Computed values

| Formula | Symmetry | Method | Result |
|---|---|---|---|
| orthorhombic IrNb8 | Fmmm, orthorhombic | r²SCAN | smallest niobium–niobium separation d_min 2.78 Å; first-neighbor distance r(Nb–Ir) 2.80 Å |
| triclinic C32H28N6NiO4 | P-1, triclinic | r²SCAN+rVV10 | first-neighbor distance r(H–C) 1.08 Å; first-neighbor distance r(N–O) 1.26 Å; first-neighbor distance r(N–C) 1.32 Å; smallest carbon–carbon separation d_min 1.39 Å; first-neighbor distance r(N–Ni) 2.04 Å |
| Y2Ru3Al | R-3m | r²SCAN | first-neighbor distance r(Ru–Al) 2.63 Å; first-neighbor distance r(Y–Ru) 3.08 Å |
| FrAgAu2S2 | C2/m | r²SCAN+rVV10 | first-neighbor distance r(Au–S) 2.33 Å; first-neighbor distance r(Ag–S) 2.40 Å; first-neighbor distance r(Fr–S) 3.62 Å |
| monoclinic C6H6N2O2 | P21/c, monoclinic | r²SCAN+rVV10 | first-neighbor distance r(H–N) 1.01 Å; first-neighbor distance r(C–H) 1.08 Å; first-neighbor distance r(O–N) 1.24 Å; first-neighbor distance r(C–N) 1.34 Å |
| monoclinic F3OPd2 | Pm, monoclinic | r²SCAN | first-neighbor distance r(Pd–O) 2.00 Å; first-neighbor distance r(Pd–F) 2.12 Å |
| orthorhombic Cu6GaIn | Pmm2, orthorhombic | r²SCAN | smallest copper–copper separation d_min 2.53 Å; first-neighbor distance r(Cu–Ga) 2.59 Å; first-neighbor distance r(Cu–In) 2.67 Å |
| trigonal GeNi6Zr2 | P-3m1, trigonal | r²SCAN | first-neighbor distance r(Ni–Ge) 2.35 Å; first-neighbor distance r(Zr–Ni) 2.68 Å |
| Sc3NiRu2 | P4/mmm | r²SCAN | first-neighbor distance r(Sc–Ru) 2.72 Å; first-neighbor distance r(Sc–Ni) 2.76 Å |
| trigonal AlCdCl6Cs | P312, trigonal | r²SCAN+rVV10 | first-neighbor distance r(Al–Cl) 2.34 Å; first-neighbor distance r(Cd–Cl) 2.62 Å; first-neighbor distance r(Cs–Cl) 3.42 Å |
| NaMnSn2Cl8 | P2/m | r²SCAN+U+rVV10 | first-neighbor distance r(Mn–Cl) 2.51 Å; first-neighbor distance r(Sn–Cl) 2.69 Å; first-neighbor distance r(Na–Cl) 2.77 Å |
| cubic Cs2F6NaSm | Fm-3m, cubic | r²SCAN | first-neighbor distance r(Sm–F) 2.24 Å; first-neighbor distance r(Na–F) 2.32 Å; first-neighbor distance r(Cs–F) 3.23 Å |
| SiSe | Imma | r²SCAN+rVV10 | first-neighbor distance r(Si–Se) 2.30 Å |
| LuCu3Fe4O12 | Im-3 | r²SCAN+U | first-neighbor distance r(Cu–O) 1.87 Å; first-neighbor distance r(Fe–O) 1.99 Å; first-neighbor distance r(Lu–O) 2.56 Å |
| tetragonal BaCoMoP2 | I-4m2, tetragonal | r²SCAN | first-neighbor distance r(Co–P) 2.34 Å; first-neighbor distance r(Mo–P) 2.34 Å; first-neighbor distance r(Ba–P) 3.39 Å |
| BaB2C2 | P4/mbm | r²SCAN | first-neighbor distance r(B–C) 1.55 Å; first-neighbor distance r(Ba–C) 3.05 Å |
| cubic MnNb | Pm-3m, cubic | r²SCAN | first-neighbor distance r(Nb–Mn) 2.64 Å |
| orthorhombic InNpO8Pb2 | Cmmm, orthorhombic | r²SCAN | first-neighbor distance r(Np–O) 2.07 Å; first-neighbor distance r(In–O) 2.11 Å; first-neighbor distance r(Pb–O) 2.18 Å |
| orthorhombic Al2GaRu3 | Cmmm, orthorhombic | r²SCAN | first-neighbor distance r(Ru–Al) 2.58 Å; first-neighbor distance r(Ru–Ga) 2.58 Å |
| La8Ga2Sb | C2/m | r²SCAN | first-neighbor distance r(La–Ga) 3.13 Å; smallest lanthanum–lanthanum separation d_min 3.19 Å; first-neighbor distance r(La–Sb) 3.33 Å |
| cubic CdCs2F6Pb | Fm-3m, cubic | r²SCAN | first-neighbor distance r(Cd–F) 2.23 Å; first-neighbor distance r(Pb–F) 2.42 Å; first-neighbor distance r(Cs–F) 3.29 Å |
| C5H15NO7P2 | P-1 | r²SCAN+rVV10 | first-neighbor distance r(H–O) 0.98 Å; first-neighbor distance r(H–N) 1.03 Å; first-neighbor distance r(C–H) 1.09 Å; first-neighbor distance r(P–O) 1.49 Å |
| tetragonal Ba2MnPt4Sn3 | P-4m2, tetragonal | r²SCAN | first-neighbor distance r(Mn–Pt) 2.69 Å; first-neighbor distance r(Pt–Sn) 2.69 Å; first-neighbor distance r(Ba–Pt) 3.55 Å |
| orthorhombic AgPd8Si2 | Immm, orthorhombic | r²SCAN | first-neighbor distance r(Pd–Si) 2.47 Å; smallest palladium–palladium separation d_min 2.65 Å; first-neighbor distance r(Pd–Ag) 2.68 Å |
| orthorhombic CeCuRbSe3 | Cmcm, orthorhombic | r²SCAN+rVV10 | first-neighbor distance r(Cu–Se) 2.42 Å; first-neighbor distance r(Ce–Se) 2.83 Å; first-neighbor distance r(Rb–Se) 3.41 Å |
| trigonal CrO6RbTe | P312, trigonal | r²SCAN | first-neighbor distance r(Cr–O) 1.86 Å; first-neighbor distance r(Te–O) 1.93 Å; first-neighbor distance r(Rb–O) 2.91 Å |
| monoclinic S6SbTl3Y2 | C2/m, monoclinic | r²SCAN+rVV10 | first-neighbor distance r(Y–S) 2.74 Å; first-neighbor distance r(Sb–S) 2.75 Å; first-neighbor distance r(Tl–S) 3.19 Å |
| monoclinic Cs5O6Os | C2/m, monoclinic | r²SCAN | first-neighbor distance r(Os–O) 1.90 Å; first-neighbor distance r(Cs–O) 2.83 Å |
| tetragonal Ga16Pd3Sc4 | P4/mmm, tetragonal | r²SCAN | first-neighbor distance r(Pd–Ga) 2.46 Å; smallest gallium–gallium separation d_min 2.55 Å; first-neighbor distance r(Sc–Ga) 2.90 Å |
| monoclinic Dy2O6Rb3Tb | C2/m, monoclinic | r²SCAN | first-neighbor distance r(Dy–O) 2.31 Å; first-neighbor distance r(Tb–O) 2.32 Å; first-neighbor distance r(Rb–O) 2.91 Å |
| monoclinic Ce2Cs2NpS6 | C2/m, monoclinic | r²SCAN+rVV10 | first-neighbor distance r(Np–S) 2.72 Å; first-neighbor distance r(Ce–S) 2.85 Å; first-neighbor distance r(Cs–S) 3.52 Å |
| orthorhombic KBeF3 (potassium trifluoroberyllate) | P212121, orthorhombic | r²SCAN | first-neighbor distance r(Be–F) 1.51 Å; first-neighbor distance r(K–F) 2.61 Å |